First-principles data

Formula & Space group & System & Theory & Remark & Result \\
\hline
In2Ga2AlSb5 & C2 & - & GGA-PBEsol & doubtful: it relaxed to a cell whose proportions differ from the given one's by over 8% & ΔE$_f$ -0.1 eV atom⁻¹ \\
NiTi & P-3 & - & vdW-DF-cx & - & near-Fermi-level density of states (DOS, window half-width ≈ 0.4 eV) 1.212 states/eV per atom \\
monoclinic Co$_2$NiCu$_2$ & C2/m & - & GGA-PBEsol & - & magnetic moment 0.7 μB/atom \\
tetragonal NdSH & P4/nmm & - & HSE & - & magnetic moment 1.0 μB/atom \\
rhombohedral CaAsO$_3$ & R$\bar{3}$ & - & GGA-PBEsol & doubtful & hole conductivity effective mass (directional harmonic mean) 1.118 mₑ \\
Mg2HgZnTe4 & Pm & - & SevenNet-l3i5 (machine-learned potential) & - & ΔE$_f$ -0.6 eV atom⁻¹ \\
MnB4 & Pnnm & +3% biaxial strain in the (100) plane, other dimensions held & PBEsol+DMFT & - & largest long-lived d-shell local moment in the paramagnetic state 0.533 μB; maximum short-time (τ = 0) d-shell moment 1.825 μB; QP mass enhancement 2.159 \\
tetragonal Hf$_8$V & I4/mmm & - & GGA-PBEsol & - & near-Fermi-level density of states (DOS, window half-width ≈ 0.2 eV) 1.499 states/eV per atom \\
tetragonal La$_2$Sb & I4/mmm & - & GGA-PBEsol & - & near-Fermi-level density of states (DOS, window half-width ≈ 0.2 eV) 1.379 states/eV per atom \\
hexagonal GdPd$_2$Ga$_3$ & P6/mmm & - & SevenNet-l3i5 (machine-learned potential) & - & Voigt–Reuss–Hill shear modulus 34.07 GPa; aggregate Young's modulus Y (VRH) 92.94 GPa; elastic tensor component C$_{11}$ 158.1 GPa; elastic tensor component C$_{12}$ 87.88 GPa; elastic tensor component C$_{13}$ 84.25 GPa; elastic tensor component C$_{33}$ 200.6 GPa \\
trigonal SnMo$_3$S$_2$Se$_6$ & P3m1 & - & HSE06+D3(BJ) & - & theoretical energy band gap 0.0 eV \\
trigonal Ca$_2$H$_3$Br & P$\bar{3}$m1 & [0001] axis strained uniaxially by -0.8% & PET-OMat-S (machine-learned potential) & - & average volume per atom 15 Å3/atom \\